DFT results

compound; symmetry; case; measured; method; remark; result
Ru2GaBi; No. 4; (0 0 1) surface, 15.2 Å slab; -; GGA-PBEsol; -; "mean nearest-neighbour distance 2.571 Å; distance between the top and bottom atomic planes of the slab 14.20 Å; shortest nearest-neighbor distance 2.479 Å"
rock-salt BaSe; No. 225; neutral Se self-interstitial (Se_i), barium-rich, 32 atoms/cell; -; GGA-PBEsol; -; E_form 5.42 eV
CoNiCu; Imm2; (100) surface, 6.2 Å film; -; optB88-vdW; -; "DOS within ~0.2 eV of EF 1.325 states/eV per atom; degree of spin polarisation around EF -75.73 %; maximum atom-resolved spin moment 1.808 Bohr magnetons"
Sc3Al2InN6; No. 8; -; -; r²SCAN; -; hole effective mass (harmonic mean over directions) 0.444 m₀
brookite TiO2; Pbca; (010) surface, 4.6 Å film; -; GGA-PBEsol; -; "mean nearest-neighbour distance 1.823 Å; distance between the top and bottom atomic planes of the slab 3.916 Å; shortest nearest-neighbor distance 1.807 Å"
In3GaSe3S; No. 6; -; -; r²SCAN+rVV10; -; ΔHf -0.67 eV per atom
Ca; -; (110) film, about 14 Å thick, with Ba for the outermost Ca; -; PBE+D3; -; work function φ 2.14 eV
Ca2NCl; R-3m; (11-20) surface, 7.2 Å film; -; GGA-PBE; doubtful: it includes the strain energy of another functional's geometry; surface energy 1.03 J/m2
Co2Ni2Cu; -; (001) thin film, ≈12-Å-thick layer, indices in the ordered crystal's lattice basis; -; GGA-PBE; -; magnetization M 0.91 μ_B/atom
AuO2; No. 141; (0 0 1) surface, 4.7 Å slab; -; r²SCAN; doubtful: it includes the strain energy of another functional's geometry; surface energy 1.56 J/m2
alpha-RbC2N3; -; (1 0 0) surface, 8.6 Å slab; -; GGA-PBEsol; -; electron affinity 1.75 eV
Mo2S3Se; No. 6; freestanding sheet, 2 monolayers; -; r²SCAN; doubtful; E_vac − E_VBM 5.14 eV
Ni3In2Sb2; No. 12; (0 0 1) surface, 9.9 Å slab; -; GGA-PBEsol; -; work function φ 3.94 eV
TiZn; -; (110) thin film, t ≈ 9 Å, outermost Zn atoms replaced with Pd; -; LDA; -; calculated band gap Eg 0.00 eV
SnPtS4; No. 12; freestanding sheet, 2 monolayers; -; rev-vdW-DF2; -; hole effective mass (harmonic mean over directions) 0.459 m₀
4H-SiC; No. 186; -; formation enthalpy -66.6 kJ/mol, or -0.345 eV/atom (4H); GGA-PBE; doubtful: it includes the strain energy of another functional's geometry; ΔHf -0.27 eV per atom
SnGe9Si2; No. 156; neutral Ge on the Si site (GeSi) (site 1 of 2), relative to the pure elements, supercell of 36 atoms; -; PET-MAD-S 1.6 (machine-learned potential); -; E_form -0.07 eV
H4CdZnO4; No. 10; freestanding sheet, layer count 1; -; HSE06@PBE; -; calculated lowest direct bandgap 4.047 eV
Cd5HgS6; Cm; neutral Cd vacancy (site 3 of 5), 24-atom cell, from the pure elements; -; PET-OMat-S+D3(BJ) (machine-learned potential); -; E_form 3.95 eV
InNbO4; No. 13; W on the Nb site (WNb), site fraction 1/4; -; r²SCAN; -; "cell length a 4.869 Å; b 5.806 Å; c-axis lattice parameter 5.142 Å; doped-site bond distance d_avg, averaged over the 6 nearest neighbours 1.984 Å; ΔV/V (per-atom volumes) -0.129 %"
GaAl2N3; Cmc21; -; -; MACE-MPA-0 (machine-learned potential); -; "arithmetic mean of the Voigt and Reuss shear moduli 108.1 GPa; Young's modulus E in the Hill approximation 269.1 GPa; isotropic Poisson ratio (VRH) 0.244; Vickers hardness HV from an empirical formula 16.33 GPa; longitudinal sound velocity vl (polycrystalline) 8.760 km s⁻¹; vt (polycrystal) 5.096 km s⁻¹"
PdNi2; No. 164; (11-20) surface, 3.9 Å slab; -; GGA-PBEsol; -; "mean nearest-neighbour distance 2.383 Å; distance between the top and bottom atomic planes of the slab 2.733 Å; shortest nearest-neighbor distance 2.245 Å"
TaIrTe4; -; Nb on the Ta site (NbTa) in a sheet, doped with 16.7% niobium; -; HSE; doubtful: the step to a band edge, which was taken from another method's bands, may not hold here; calculated largest spacing between adjacent energy levels near the Fermi level 0.206 eV
TaHfSe4; No. 10; freestanding sheet, 2 monolayers; -; PBE+D3(BJ); -; "mean nearest-neighbour distance 2.615 Å; height difference Δz between the highest and lowest atoms 9.389 Å; average layer-to-layer distance 6.104 Å"
Ta4MoWC2N4; No. 8; -; -; GGA-PBE; -; average volume per atom 10.7 Å³ per atom
GeSi7; R3; As substituting for Ge, 1 in 4; -; GGA-PBE; -; DOS within ~0.4 eV of EF 0.184 states/eV per atom
Ga3PAs2; No. 156; neutral P on the As site (PAs) (site 1 of 2), -0.75% biaxial strain in the (0001) plane (cubic {111}), 24-atom supercell, referenced to the pure elements; -; MACE-MPA-0 (machine-learned potential); -; E_form -0.21 eV
ZrWGa6; No. 12; -; -; r²SCAN; doubtful: it includes the strain energy of another functional's geometry; ΔHf -0.22 eV per atom
GeSn2N4; No. 11; (0 1 0) surface, 5.0 Å slab; -; GGA-PBEsol; -; surface energy 1.77 J/m2
InAlPAs; Pmm2; -; -; HSE; -; calculated band gap Eg 1.83 eV
K4AgAuAs2; No. 12; -; -; PET-OMAD-S+D3(BJ) (machine-learned potential); -; "arithmetic mean of the Voigt and Reuss shear moduli 15.35 GPa; Young's modulus E in the Hill approximation 38.67 GPa; highest Gamma-point phonon wavenumber of the calculated cell 233.2 1/cm; mixing energy relative to K2AgAs and K2AuAs in the Cmcm structure -2.379 meV/atom; isotropic Poisson ratio (VRH) 0.260; longitudinal sound velocity vl (polycrystalline) 3.138 km s⁻¹"
Au2InSn; Pmn21; (100) surface, 4.0 Å film; -; GGA-PBE; -; work function φ 4.16 eV